Relaxed structures from a DFT study of Ni(dmap)2 adsorbed on Al-terminated Ni2Al3(10-11)

They can include metastable forms and reference structures, such as a clean host or a free molecule. Learned potentials proposed many of the starting structures, and made any amorphous part.

A slab (Al96C10H24N2Ni49O2), relaxed in rev-vdW-DF2 with the first 80 atoms held:
183
Lattice="14.4624 0 0 -5.5086 13.3723 0 0 0 27.5" pbc="T T F"
Al 3.022 0.398 6
Al 11.372 2.069 6
Al 5.26 3.741 6
Al -0.852 5.412 6
Al 7.498 7.084 6
Al 1.386 8.755 6
Al 9.737 10.427 6
Al 3.625 12.099 6
Al 5.679 1.039 6.108
Al 8.526 1.554 6.054
Al -0.432 2.711 6.108
Al 2.414 3.226 6.054
Al 7.918 4.382 6.108
Al 10.764 4.897 6.054
Al 1.806 6.054 6.108
Al 4.652 6.569 6.054
Al 10.156 7.725 6.108
Al -1.46 8.24 6.054
Al 4.044 9.397 6.108
Al 6.891 9.912 6.054
Al -2.068 11.068 6.108
Al 0.779 11.583 6.054
Al 6.283 12.74 6.108
Al -5.333 13.255 6.054
Ni 1.365 1.507 7.418
Ni 9.716 3.178 7.418
Ni 3.604 4.85 7.418
Ni -2.508 6.521 7.418
Ni 5.842 8.193 7.418
Ni -0.27 9.864 7.418
Ni 8.081 11.536 7.418
Ni 1.969 13.207 7.418
Ni 10.133 0.478 7.528
Ni 4.022 2.149 7.528
Ni 12.372 3.821 7.528
Ni 6.26 5.492 7.528
Ni 0.148 7.164 7.528
Ni 8.498 8.835 7.528
Ni 2.386 10.507 7.528
Ni -3.725 12.178 7.528
Al 5.819 0.945 8.839
Al -0.292 2.617 8.839
Al 8.058 4.288 8.839
Al 1.946 5.96 8.839
Al 10.296 7.631 8.839
Al 4.184 9.303 8.839
Al -1.928 10.974 8.839
Al 6.423 12.646 8.839
Al 2.973 0.43 8.892
Al 8.477 1.587 8.946
Al 11.324 2.102 8.892
Al 2.365 3.258 8.946
Al 5.212 3.773 8.892
Al 10.716 4.929 8.946
Al -0.9 5.445 8.892
Al 4.604 6.601 8.946
Al 7.45 7.116 8.892
Al -1.508 8.273 8.946
Al 1.338 8.788 8.892
Al 6.843 9.944 8.946
Al 9.689 10.459 8.892
Al 0.73 11.616 8.946
Al 3.577 12.131 8.892
Al -5.381 13.287 8.946
Ni 10.275 0.383 10.257
Ni 4.163 2.054 10.257
Ni 12.514 3.726 10.257
Ni 6.402 5.397 10.257
Ni 0.29 7.069 10.257
Ni 8.64 8.74 10.257
Ni 2.529 10.412 10.257
Ni -3.583 12.083 10.257
Ni 12.932 1.025 10.366
Ni 6.82 2.696 10.366
Ni 0.708 4.368 10.366
Ni 9.058 6.04 10.366
Ni 2.946 7.711 10.366
Ni -3.166 9.383 10.366
Ni 5.185 11.054 10.366
Ni -0.927 12.726 10.366
Al 8.595 1.493 11.646
Al 2.487 3.176 11.634
Al 4.735 6.512 11.648
Al -1.382 8.198 11.632
Al 6.97 9.87 11.646
Al 0.849 11.52 11.633
Al 5.796 0.952 11.713
Al 11.26 2.132 11.73
Al -0.329 2.649 11.725
Al 8.024 4.313 11.718
Al 10.848 4.847 11.658
Al 1.913 5.968 11.731
Al 10.278 7.652 11.72
Al 4.157 9.322 11.724
Al 6.392 12.664 11.715
Al -5.221 13.185 11.705
Al 2.955 0.473 11.763
Al 5.17 3.792 11.782
Al -0.931 5.48 11.781
Al 7.416 7.146 11.784
Al 1.306 8.805 11.764
Al 9.641 10.472 11.789
Al -1.994 11.018 11.784
Al 3.538 12.155 11.777
Ni 13.09 0.928 13.129
Ni 1.278 1.548 13.176
Ni 6.979 2.579 13.201
Ni 9.233 5.941 13.218
Ni 3.128 7.582 13.193
Ni -2.963 9.278 13.23
Ni 5.365 10.94 13.202
Ni -0.745 12.566 13.232
Ni 9.609 3.242 13.25
Ni 0.885 4.214 13.26
Ni 3.518 4.895 13.288
Ni -2.607 6.558 13.274
Ni 5.774 8.269 13.295
Ni -0.335 9.898 13.258
Ni 8.011 11.655 13.3
Ni 1.884 13.271 13.273
Al 2.904 0.211 14.431
Al 5.524 1.082 14.446
Al 8.768 1.396 14.435
Al 11.37 2.075 14.396
Al 2.727 2.939 14.375
Al 4.92 6.396 14.428
Al -1.155 7.999 14.374
Al 7.247 9.761 14.409
Al 1.092 11.38 14.383
Al 5.275 3.73 14.504
Al 7.844 4.433 14.479
Al 10.988 4.721 14.463
Al -0.873 5.322 14.487
Al 1.722 6.085 14.488
Al 7.522 7.091 14.504
Al 10.068 7.864 14.462
Al 1.422 8.724 14.462
Al 3.977 9.451 14.481
Al 9.87 10.655 14.465
Al 3.661 12.112 14.486
Al 6.225 12.8 14.473
Al -0.445 2.651 14.568
Al -1.911 10.94 14.759
Al -5.27 13.336 14.78
O -0.249 1.427 16.003
Ni -3.626 12.176 16.049
O -1.965 10.802 16.562
H 0.719 11.295 16.639
H -0.002 8.836 17.032
H 1.351 1.945 17.206
H -0.358 12.589 17.225
C 0.287 1.645 17.314
H -0.468 3.677 17.387
C 0.089 11.625 17.517
C -1.077 10.633 17.664
H -1.604 8.547 17.764
C -0.695 9.165 17.822
H 8.227 13.192 17.78
H 7.588 0.097 17.936
H 2.768 11.058 17.939
C -0.486 2.763 18
N -4.173 12.788 17.965
C 0.185 0.344 18.109
H 2.822 0.926 18.129
H 12.924 2.472 18.145
H 9.04 11.091 18.137
H -3.713 10.798 18.542
H -1.614 10.919 18.588
C -4.538 11.514 18.631
C 2.503 0.016 18.652
H 1.699 9.858 18.716
N 0.919 11.826 18.691
H -2.172 12.684 18.657
H 6.063 0.529 18.775
H -0.223 8.984 18.799
C 2.044 10.897 18.768
C 1.403 13.202 18.779
H -0.041 2.996 18.979
H 0.069 0.576 19.188
H 2.242 0.267 19.699
H 2.571 11.037 19.723
H -4.763 11.685 19.702
H 1.959 13.336 19.718

A slab (Al96C10H24N2Ni49O2), relaxed in rev-vdW-DF2 with the first 80 atoms held:
183
Lattice="14.4624 0 0 -5.5086 13.3723 0 0 0 27.5" pbc="T T F"
Al 3.022 0.398 6
Al 11.372 2.069 6
Al 5.26 3.741 6
Al -0.852 5.412 6
Al 7.498 7.084 6
Al 1.386 8.755 6
Al 9.737 10.427 6
Al 3.625 12.099 6
Al 5.679 1.039 6.107
Al 8.526 1.554 6.054
Al -0.432 2.711 6.107
Al 2.414 3.226 6.054
Al 7.918 4.382 6.107
Al 10.764 4.897 6.054
Al 1.806 6.054 6.107
Al 4.652 6.569 6.054
Al 10.156 7.725 6.107
Al -1.46 8.24 6.054
Al 4.044 9.397 6.107
Al 6.891 9.912 6.054
Al -2.068 11.068 6.107
Al 0.779 11.583 6.054
Al 6.283 12.74 6.107
Al -5.333 13.255 6.054
Ni 1.365 1.507 7.418
Ni 9.716 3.178 7.418
Ni 3.604 4.85 7.418
Ni -2.508 6.521 7.418
Ni 5.842 8.193 7.418
Ni -0.27 9.864 7.418
Ni 8.081 11.536 7.418
Ni 1.969 13.207 7.418
Ni 10.133 0.478 7.528
Ni 4.022 2.149 7.528
Ni 12.372 3.821 7.528
Ni 6.26 5.492 7.528
Ni 0.148 7.164 7.528
Ni 8.498 8.835 7.528
Ni 2.386 10.507 7.528
Ni -3.725 12.178 7.528
Al 5.819 0.945 8.839
Al -0.292 2.617 8.839
Al 8.058 4.288 8.839
Al 1.946 5.96 8.839
Al 10.296 7.631 8.839
Al 4.184 9.303 8.839
Al -1.928 10.974 8.839
Al 6.423 12.646 8.839
Al 2.973 0.43 8.892
Al 8.477 1.587 8.946
Al 11.324 2.102 8.892
Al 2.365 3.258 8.946
Al 5.212 3.773 8.892
Al 10.716 4.929 8.946
Al -0.9 5.445 8.892
Al 4.604 6.601 8.946
Al 7.45 7.116 8.892
Al -1.508 8.273 8.946
Al 1.338 8.788 8.892
Al 6.843 9.944 8.946
Al 9.689 10.459 8.892
Al 0.73 11.616 8.946
Al 3.577 12.131 8.892
Al -5.381 13.287 8.946
Ni 10.275 0.383 10.257
Ni 4.163 2.054 10.257
Ni 12.514 3.726 10.257
Ni 6.402 5.397 10.257
Ni 0.29 7.069 10.257
Ni 8.64 8.74 10.257
Ni 2.529 10.412 10.257
Ni -3.583 12.083 10.257
Ni 12.932 1.025 10.366
Ni 6.82 2.696 10.366
Ni 0.708 4.368 10.366
Ni 9.058 6.04 10.366
Ni 2.946 7.711 10.366
Ni -3.166 9.383 10.366
Ni 5.185 11.054 10.366
Ni -0.927 12.726 10.366
Al 8.601 1.497 11.646
Al 10.851 4.837 11.646
Al -1.385 8.193 11.64
Al 6.962 9.856 11.637
Al 5.811 0.954 11.699
Al -0.322 2.634 11.722
Al 2.498 3.182 11.653
Al 8.022 4.315 11.734
Al 1.927 5.969 11.707
Al 4.748 6.51 11.67
Al 7.419 7.153 11.732
Al 10.272 7.65 11.717
Al -1.935 10.983 11.694
Al 0.885 11.518 11.716
Al 6.397 12.647 11.721
Al -5.257 13.196 11.65
Al 2.928 0.461 11.758
Al 11.29 2.116 11.785
Al 5.169 3.795 11.783
Al -0.932 5.472 11.785
Al 1.275 8.804 11.772
Al 4.111 9.359 11.781
Al 9.647 10.481 11.78
Al 3.551 12.172 11.798
Ni 3.109 7.613 13.128
Ni 13.099 0.889 13.217
Ni 7.009 2.6 13.194
Ni 0.883 4.256 13.211
Ni 9.25 5.913 13.181
Ni 5.764 8.228 13.187
Ni -2.995 9.257 13.201
Ni 5.352 10.892 13.245
Ni -0.765 12.632 13.208
Ni 1.278 1.575 13.273
Ni 9.636 3.203 13.29
Ni 3.527 4.948 13.318
Ni -2.58 6.585 13.287
Ni -0.355 9.978 13.291
Ni 7.986 11.585 13.28
Ni 1.846 13.24 13.295
Al 3.023 0.416 14.449
Al 5.591 1.163 14.423
Al 8.815 1.272 14.41
Al 2.709 3.067 14.427
Al 11.031 4.714 14.427
Al 1.698 6.195 14.433
Al 7.483 7.014 14.4
Al -1.099 8.069 14.384
Al 1.508 8.937 14.442
Al 7.161 9.682 14.395
Al -2.19 11.135 14.412
Al -5.061 13.064 14.428
Al 11.387 2.038 14.505
Al -0.505 2.754 14.478
Al 5.328 3.843 14.483
Al 7.921 4.399 14.522
Al -0.834 5.403 14.505
Al 10.074 7.759 14.474
Al 9.729 10.396 14.493
Al 3.502 11.852 14.479
Al 6.123 12.765 14.463
Al 4.812 6.517 14.585
Al 4.151 9.192 14.793
Al 0.8 11.593 14.786
O 4.612 7.724 16.019
Ni 2.518 10.346 16.072
O 0.867 11.718 16.596
H -0.595 9.833 16.931
H -1.308 13.364 16.933
H -1.97 10.973 16.977
H 3.108 7.149 17.317
H 5.026 5.521 17.418
C 4.157 7.507 17.361
C -1.074 10.607 17.554
C -0.054 11.755 17.689
H 5.649 0.532 17.82
H 5.132 9.366 17.775
C -0.66 13.149 17.798
H -1.524 8.053 17.902
H -3.119 8.867 17.936
C 5.024 6.443 18.019
N 3.063 9.721 17.991
H 6.065 6.792 18.107
H 1.595 8.188 18.124
C 4.239 8.825 18.127
H 4.28 11.44 18.187
C -2.174 8.709 18.503
H 0.519 11.571 18.619
H 2.562 11.698 18.578
C 1.915 9.081 18.677
H 1.065 9.762 18.74
C 3.399 10.996 18.669
H -1.268 13.261 18.707
N -1.479 9.96 18.794
H 4.643 6.2 19.022
H 4.378 8.612 19.207
H -3.203 11.182 19.163
H -2.416 8.192 19.442
H 2.204 8.787 19.706
C -2.282 10.808 19.665
H 3.618 10.82 19.741
H -1.698 11.671 20.009
H -2.583 10.232 20.552

A slab (Al96C10H24N2Ni49O2), relaxed in rev-vdW-DF2 with the first 80 atoms held:
183
Lattice="14.4624 0 0 -5.5086 13.3723 0 0 0 27.5" pbc="T T F"
Al 3.022 0.398 6
Al 11.372 2.069 6
Al 5.26 3.741 6
Al -0.852 5.412 6
Al 7.498 7.084 6
Al 1.386 8.755 6
Al 9.737 10.427 6
Al 3.625 12.099 6
Al 5.679 1.039 6.107
Al 8.526 1.554 6.054
Al -0.432 2.711 6.107
Al 2.414 3.226 6.054
Al 7.918 4.382 6.107
Al 10.764 4.897 6.054
Al 1.806 6.054 6.107
Al 4.652 6.569 6.054
Al 10.156 7.725 6.107
Al -1.46 8.24 6.054
Al 4.044 9.397 6.107
Al 6.891 9.912 6.054
Al -2.068 11.068 6.107
Al 0.779 11.583 6.054
Al 6.283 12.74 6.107
Al -5.333 13.255 6.054
Ni 1.365 1.507 7.418
Ni 9.716 3.178 7.418
Ni 3.604 4.85 7.418
Ni -2.508 6.521 7.418
Ni 5.842 8.193 7.418
Ni -0.27 9.864 7.418
Ni 8.081 11.536 7.418
Ni 1.969 13.207 7.418
Ni 10.133 0.478 7.528
Ni 4.022 2.149 7.528
Ni 12.372 3.821 7.528
Ni 6.26 5.492 7.528
Ni 0.148 7.164 7.528
Ni 8.498 8.835 7.528
Ni 2.386 10.507 7.528
Ni -3.725 12.178 7.528
Al 5.819 0.945 8.839
Al -0.292 2.617 8.839
Al 8.058 4.288 8.839
Al 1.946 5.96 8.839
Al 10.296 7.631 8.839
Al 4.184 9.303 8.839
Al -1.928 10.974 8.839
Al 6.423 12.646 8.839
Al 2.973 0.43 8.892
Al 8.477 1.587 8.946
Al 11.324 2.102 8.892
Al 2.365 3.258 8.946
Al 5.212 3.773 8.892
Al 10.716 4.929 8.946
Al -0.9 5.445 8.892
Al 4.604 6.601 8.946
Al 7.45 7.116 8.892
Al -1.508 8.273 8.946
Al 1.338 8.788 8.892
Al 6.843 9.944 8.946
Al 9.689 10.459 8.892
Al 0.73 11.616 8.946
Al 3.577 12.131 8.892
Al -5.381 13.287 8.946
Ni 10.275 0.383 10.257
Ni 4.163 2.054 10.257
Ni 12.514 3.726 10.257
Ni 6.402 5.397 10.257
Ni 0.29 7.069 10.257
Ni 8.64 8.74 10.257
Ni 2.529 10.412 10.257
Ni -3.583 12.083 10.257
Ni 12.932 1.025 10.366
Ni 6.82 2.696 10.366
Ni 0.708 4.368 10.366
Ni 9.058 6.04 10.366
Ni 2.946 7.711 10.366
Ni -3.166 9.383 10.366
Ni 5.185 11.054 10.366
Ni -0.927 12.726 10.366
Al 8.601 1.497 11.647
Al 10.85 4.836 11.646
Al -1.385 8.193 11.638
Al 6.962 9.856 11.637
Al 5.811 0.955 11.701
Al -0.322 2.634 11.722
Al 2.498 3.182 11.653
Al 8.022 4.315 11.735
Al 1.927 5.969 11.708
Al 4.748 6.509 11.67
Al 7.419 7.153 11.731
Al 10.272 7.649 11.716
Al -1.936 10.984 11.694
Al 0.884 11.517 11.715
Al 6.397 12.647 11.722
Al -5.257 13.195 11.65
Al 2.928 0.461 11.757
Al 11.289 2.116 11.785
Al 5.169 3.794 11.783
Al -0.932 5.472 11.785
Al 1.275 8.803 11.772
Al 4.111 9.359 11.781
Al 9.648 10.48 11.78
Al 3.55 12.171 11.798
Ni 3.11 7.613 13.126
Ni 13.099 0.889 13.216
Ni 7.008 2.6 13.195
Ni 0.883 4.256 13.212
Ni 9.25 5.912 13.181
Ni 5.764 8.227 13.186
Ni -2.995 9.256 13.199
Ni 5.352 10.891 13.246
Ni -0.766 12.632 13.207
Ni 1.278 1.575 13.273
Ni 9.636 3.202 13.29
Ni 3.527 4.948 13.318
Ni -2.581 6.584 13.287
Ni -0.355 9.977 13.288
Ni 7.987 11.584 13.281
Ni 1.846 13.239 13.296
Al 3.023 0.415 14.446
Al 5.592 1.161 14.426
Al 8.813 1.273 14.411
Al 2.709 3.067 14.427
Al 11.031 4.713 14.427
Al 1.699 6.195 14.435
Al 7.482 7.012 14.399
Al -1.099 8.069 14.381
Al 1.508 8.936 14.441
Al 7.163 9.68 14.394
Al -2.188 11.132 14.412
Al -5.063 13.065 14.429
Al 11.386 2.037 14.504
Al -0.506 2.754 14.478
Al 5.328 3.842 14.484
Al 7.922 4.398 14.523
Al -0.833 5.404 14.505
Al 10.073 7.76 14.473
Al 9.731 10.396 14.493
Al 3.502 11.854 14.478
Al 6.124 12.764 14.464
Al 4.81 6.517 14.586
Al 4.15 9.192 14.791
Al 0.798 11.59 14.785
O 4.61 7.728 16.016
Ni 2.519 10.347 16.069
O 0.861 11.709 16.596
H -0.537 9.774 16.93
H -1.373 13.277 16.921
H -1.947 10.869 16.953
H 5.137 5.567 17.437
H 3.168 7.14 17.377
C 4.207 7.526 17.376
C -1.047 10.534 17.544
H 5.161 9.406 17.741
C -0.067 11.717 17.684
H 5.561 0.5 17.809
C -0.721 13.089 17.788
H -1.417 7.971 17.895
H -3.04 8.727 17.915
C 5.124 6.498 18.025
N 3.091 9.737 17.987
H 6.157 6.879 18.077
H 1.637 8.193 18.139
C 4.281 8.858 18.117
H 4.285 11.474 18.159
C -2.094 8.605 18.488
H 0.508 11.553 18.617
H 2.568 11.711 18.566
C 1.959 9.086 18.688
C 3.415 11.021 18.653
H -1.336 13.183 18.694
H 1.104 9.761 18.765
N -1.447 9.88 18.782
H 4.778 6.259 19.042
H -3.212 11.05 19.121
H 4.441 8.665 19.198
H -2.326 8.082 19.428
C -2.288 10.704 19.639
H 2.265 8.792 19.712
H 3.648 10.856 19.724
H -1.737 11.586 19.99
H -2.588 10.122 20.521

A slab (Al96C10H24N2Ni49O2), relaxed in rev-vdW-DF2 with the first 80 atoms held:
183
Lattice="14.4624 0 0 -5.5086 13.3723 0 0 0 27.5" pbc="T T F"
Al 3.022 0.398 6
Al 11.372 2.069 6
Al 5.26 3.741 6
Al -0.852 5.412 6
Al 7.498 7.084 6
Al 1.386 8.755 6
Al 9.737 10.427 6
Al 3.625 12.099 6
Al 5.679 1.039 6.107
Al 8.526 1.554 6.054
Al -0.432 2.711 6.107
Al 2.414 3.226 6.054
Al 7.918 4.382 6.107
Al 10.764 4.897 6.054
Al 1.806 6.054 6.107
Al 4.652 6.569 6.054
Al 10.156 7.725 6.107
Al -1.46 8.24 6.054
Al 4.044 9.397 6.107
Al 6.891 9.912 6.054
Al -2.068 11.068 6.107
Al 0.779 11.583 6.054
Al 6.283 12.74 6.107
Al -5.333 13.255 6.054
Ni 1.365 1.507 7.418
Ni 9.716 3.178 7.418
Ni 3.604 4.85 7.418
Ni -2.508 6.521 7.418
Ni 5.842 8.193 7.418
Ni -0.27 9.864 7.418
Ni 8.081 11.536 7.418
Ni 1.969 13.207 7.418
Ni 10.133 0.478 7.528
Ni 4.022 2.149 7.528
Ni 12.372 3.821 7.528
Ni 6.26 5.492 7.528
Ni 0.148 7.164 7.528
Ni 8.498 8.835 7.528
Ni 2.386 10.507 7.528
Ni -3.725 12.178 7.528
Al 5.819 0.945 8.839
Al -0.292 2.617 8.839
Al 8.058 4.288 8.839
Al 1.946 5.96 8.839
Al 10.296 7.631 8.839
Al 4.184 9.303 8.839
Al -1.928 10.974 8.839
Al 6.423 12.646 8.839
Al 2.973 0.43 8.892
Al 8.477 1.587 8.946
Al 11.324 2.102 8.892
Al 2.365 3.258 8.946
Al 5.212 3.773 8.892
Al 10.716 4.929 8.946
Al -0.9 5.445 8.892
Al 4.604 6.601 8.946
Al 7.45 7.116 8.892
Al -1.508 8.273 8.946
Al 1.338 8.788 8.892
Al 6.843 9.944 8.946
Al 9.689 10.459 8.892
Al 0.73 11.616 8.946
Al 3.577 12.131 8.892
Al -5.381 13.287 8.946
Ni 10.275 0.383 10.257
Ni 4.163 2.054 10.257
Ni 12.514 3.726 10.257
Ni 6.402 5.397 10.257
Ni 0.29 7.069 10.257
Ni 8.64 8.74 10.257
Ni 2.529 10.412 10.257
Ni -3.583 12.083 10.257
Ni 12.932 1.025 10.366
Ni 6.82 2.696 10.366
Ni 0.708 4.368 10.366
Ni 9.058 6.04 10.366
Ni 2.946 7.711 10.366
Ni -3.166 9.383 10.366
Ni 5.185 11.054 10.366
Ni -0.927 12.726 10.366
Al 8.603 1.512 11.642
Al 2.49 3.184 11.642
Al 10.832 4.832 11.634
Al -1.387 8.186 11.64
Al 6.96 9.858 11.629
Al -5.251 13.195 11.649
Al 5.805 0.97 11.723
Al -0.324 2.638 11.726
Al 1.922 5.976 11.707
Al 4.764 6.502 11.698
Al 10.284 7.632 11.697
Al 1.279 8.812 11.744
Al 4.141 9.342 11.736
Al -1.962 10.997 11.721
Al 0.866 11.531 11.662
Al 6.393 12.649 11.728
Al 2.938 0.462 11.781
Al 11.286 2.12 11.762
Al 5.159 3.79 11.777
Al 7.985 4.332 11.796
Al -0.941 5.469 11.78
Al 7.435 7.157 11.764
Al 9.647 10.474 11.785
Al 3.547 12.168 11.78
Ni 3.112 7.622 13.137
Ni 13.109 0.895 13.193
Ni 0.882 4.256 13.203
Ni 9.238 5.879 13.226
Ni 5.755 8.229 13.166
Ni -2.995 9.261 13.211
Ni -0.76 12.634 13.2
Ni 1.293 1.579 13.286
Ni 7.032 2.59 13.257
Ni 9.643 3.212 13.275
Ni 3.526 4.968 13.291
Ni -2.591 6.593 13.267
Ni -0.364 9.932 13.255
Ni 5.371 10.89 13.272
Ni 7.994 11.578 13.292
Ni 1.876 13.243 13.279
Al 8.841 1.301 14.397
Al 2.765 3.069 14.392
Al 5.383 3.943 14.441
Al 11.071 4.708 14.375
Al 1.719 6.149 14.44
Al 7.365 6.857 14.428
Al 9.969 7.786 14.4
Al -1.165 8.062 14.412
Al 1.434 8.82 14.421
Al 7.237 9.59 14.356
Al -5.077 13.09 14.433
Al 3.039 0.4 14.502
Al 5.591 1.164 14.469
Al 11.41 2.046 14.456
Al -0.489 2.754 14.488
Al -0.831 5.408 14.497
Al 9.769 10.437 14.503
Al -2.125 11.116 14.485
Al 0.957 11.448 14.487
Al 3.587 11.97 14.481
Al 6.182 12.774 14.476
Al 4.094 9.308 14.626
Al 4.729 6.636 14.742
Al 8.09 4.267 14.819
Ni 6.274 5.419 16.043
O 4.449 8.086 16.037
O 8.033 4.226 16.63
H 10.709 3.308 16.93
H 3.136 5.511 16.884
H 9.77 6.023 16.894
H 8.988 8.15 17.25
H 3 7.619 17.439
C 4.038 8.01 17.407
H 9.453 2.166 17.475
H 3.84 3.989 17.462
H 3.379 10.07 17.463
C 9.941 3.127 17.699
C 3.728 5.058 17.692
C 8.916 4.252 17.754
N 5.067 5.671 17.783
C 9.596 5.625 17.909
C 4.051 9.403 18.023
H 5.066 9.829 17.992
C 4.97 7.097 18.206
H 5.993 7.509 18.184
C 9.15 7.967 18.323
H 10.598 5.504 18.383
H 5.974 3.914 18.529
H 8.292 4.074 18.648
H 3.182 5.173 18.649
H 10.213 8.2 18.562
H 10.457 3.039 18.669
N 8.791 6.594 18.656
C 5.812 4.954 18.841
H 8.515 8.666 18.891
H 6.775 5.456 18.979
H 3.709 9.373 19.069
H 4.614 7.119 19.258
H 5.241 4.968 19.791
C 8.915 6.376 20.092
H 8.648 5.342 20.353
H 9.952 6.561 20.452
H 8.236 7.052 20.633

A slab (Al96C10H24N2Ni49O2), relaxed in rev-vdW-DF2 with the first 80 atoms held:
183
Lattice="14.4624 0 0 -5.5086 13.3723 0 0 0 27.5" pbc="T T F"
Al 3.022 0.398 6
Al 11.372 2.069 6
Al 5.26 3.741 6
Al -0.852 5.412 6
Al 7.498 7.084 6
Al 1.386 8.755 6
Al 9.737 10.427 6
Al 3.625 12.099 6
Al 5.679 1.039 6.108
Al 8.526 1.554 6.054
Al -0.432 2.711 6.108
Al 2.414 3.226 6.054
Al 7.918 4.382 6.108
Al 10.764 4.897 6.054
Al 1.806 6.054 6.108
Al 4.652 6.569 6.054
Al 10.156 7.725 6.108
Al -1.46 8.24 6.054
Al 4.044 9.397 6.108
Al 6.891 9.912 6.054
Al -2.068 11.068 6.108
Al 0.779 11.583 6.054
Al 6.283 12.74 6.108
Al -5.333 13.255 6.054
Ni 1.365 1.507 7.418
Ni 9.716 3.178 7.418
Ni 3.604 4.85 7.418
Ni -2.508 6.521 7.418
Ni 5.842 8.193 7.418
Ni -0.27 9.864 7.418
Ni 8.081 11.536 7.418
Ni 1.969 13.207 7.418
Ni 10.133 0.478 7.528
Ni 4.022 2.149 7.528
Ni 12.372 3.821 7.528
Ni 6.26 5.492 7.528
Ni 0.148 7.164 7.528
Ni 8.498 8.835 7.528
Ni 2.386 10.507 7.528
Ni -3.725 12.178 7.528
Al 5.819 0.945 8.839
Al -0.292 2.617 8.839
Al 8.058 4.288 8.839
Al 1.946 5.96 8.839
Al 10.296 7.631 8.839
Al 4.184 9.303 8.839
Al -1.928 10.974 8.839
Al 6.423 12.646 8.839
Al 2.973 0.43 8.892
Al 8.477 1.587 8.946
Al 11.324 2.102 8.892
Al 2.365 3.258 8.946
Al 5.212 3.773 8.892
Al 10.716 4.929 8.946
Al -0.9 5.445 8.892
Al 4.604 6.601 8.946
Al 7.45 7.116 8.892
Al -1.508 8.273 8.946
Al 1.338 8.788 8.892
Al 6.843 9.944 8.946
Al 9.689 10.459 8.892
Al 0.73 11.616 8.946
Al 3.577 12.131 8.892
Al -5.381 13.287 8.946
Ni 10.275 0.383 10.257
Ni 4.163 2.054 10.257
Ni 12.514 3.726 10.257
Ni 6.402 5.397 10.257
Ni 0.29 7.069 10.257
Ni 8.64 8.74 10.257
Ni 2.529 10.412 10.257
Ni -3.583 12.083 10.257
Ni 12.932 1.025 10.366
Ni 6.82 2.696 10.366
Ni 0.708 4.368 10.366
Ni 9.058 6.04 10.366
Ni 2.946 7.711 10.366
Ni -3.166 9.383 10.366
Ni 5.185 11.054 10.366
Ni -0.927 12.726 10.366
Al 8.617 1.498 11.642
Al 2.49 3.179 11.625
Al 0.861 11.542 11.636
Al -5.251 13.208 11.643
Al 5.796 0.953 11.704
Al -0.311 2.643 11.725
Al 8.018 4.323 11.748
Al 10.84 4.843 11.652
Al 1.895 5.985 11.731
Al 4.77 6.511 11.707
Al 10.274 7.638 11.706
Al -1.368 8.178 11.655
Al 1.293 8.841 11.731
Al 4.184 9.304 11.71
Al 6.97 9.82 11.718
Al -1.953 10.999 11.7
Al 6.418 12.645 11.691
Al 2.943 0.459 11.787
Al 11.294 2.123 11.781
Al 5.174 3.789 11.761
Al -0.941 5.457 11.782
Al 9.635 10.498 11.753
Al 3.543 12.151 11.785
Al 7.425 7.133 11.867
Ni 7.001 2.571 13.149
Ni 3.08 7.587 13.125
Ni -3.007 9.278 13.137
Ni 13.119 0.924 13.199
Ni 3.531 4.913 13.168
Ni 9.226 5.929 13.24
Ni -0.379 9.934 13.247
Ni 5.338 10.948 13.213
Ni -0.757 12.606 13.204
Ni 1.284 1.557 13.278
Ni 9.652 3.238 13.275
Ni 0.909 4.265 13.25
Ni -2.561 6.588 13.268
Ni 7.951 11.569 13.301
Ni 1.878 13.261 13.268
Ni 5.745 8.242 13.408
Al 5.606 1.12 14.446
Al 8.772 1.393 14.434
Al 2.752 3.044 14.35
Al 11.059 4.745 14.435
Al 10.1 7.758 14.439
Al 1.317 8.67 14.391
Al 3.89 9.44 14.416
Al 9.676 10.332 14.424
Al 1.048 11.375 14.406
Al 6.16 12.84 14.392
Al -5.046 13.033 14.395
Al 3.048 0.391 14.513
Al 11.4 2.088 14.501
Al -0.502 2.795 14.474
Al 5.332 3.823 14.453
Al 7.915 4.366 14.544
Al -0.743 5.509 14.49
Al -1.3 8.153 14.49
Al -2.196 11.116 14.454
Al 3.615 12.096 14.5
Al 1.922 6.039 14.633
Al 4.648 6.463 14.698
Al 7.433 7.042 14.713
Al 6.996 9.82 14.691
Ni 6.277 5.266 16.027
O 3.198 6.255 16.046
O 7.262 7.118 16.551
N 6.957 10.012 16.929
H 8.18 11.748 16.935
H 6.415 12.066 16.867
H 3.676 3.595 16.998
H 8.968 9.406 16.971
H 5.392 8.608 17.1
H 4.875 10.319 17.104
H 9.911 7.219 17.329
C 7.197 11.426 17.307
C 3.03 6.135 17.463
H 1.326 7.468 17.508
C 5.637 9.613 17.465
H 5.111 2.73 17.567
H 2.399 5.244 17.646
C 8.056 9.214 17.561
C 7.825 7.703 17.698
C 4.438 3.568 17.787
N 5.214 4.823 17.798
H 2.879 8.275 17.825
C 2.298 7.359 18.012
H 4.957 6.876 18.12
C 9.145 7.041 18.102
C 4.353 5.96 18.211
H 9.011 5.954 18.195
H 7.165 11.535 18.407
H 6.994 3.888 18.452
H 7.101 7.563 18.532
H 5.645 9.628 18.572
H 8.221 9.609 18.583
H 3.949 3.403 18.769
C 6.296 4.664 18.795
H 6.838 5.607 18.915
H 2.119 7.262 19.094
H 9.518 7.436 19.06
H 4.09 5.837 19.284
H 5.878 4.366 19.778
